Calculated properties

[RPA+ on HSE06's orbitals] monoclinic hafnium dioxide, Nᵢ diffusion, +3 charge state (remark: In earlier runs, with structures that HSE06 relaxed itself, its barrier was 1.56 eV, so r2SCAN's may not suit this or the later methods; this method missed its lab check): migration barrier in the (1 0 0) plane = 1.68 eV
[r2SCAN with HSE06 band edges] orthorhombic tritantalum pentanitride (Ta₃N₅) in Cmcm, No. 63, Li interstitial, μi fixed by the host's decomposition phases: formation energy for EF in the middle of the band gap = -0.21 eV
[HSE06] orthorhombic CdSnAsP in I2₁2₁2₁, No. 24, (110) slab, outermost layer CdSnAs₂, subsurface CdSnP₂, from the bulk band edges: conduction band minimum below the vacuum level = 4.57 eV
[r2SCAN+rVV10] 1T-titanium(IV) telluride in P-3m1, No. 164, single selenium impurity atom (remark: it replaces Te; with a chemical potential of -0.6 eV for the replaced atom): ΔH_sol (elemental solute reference) = -1.27 eV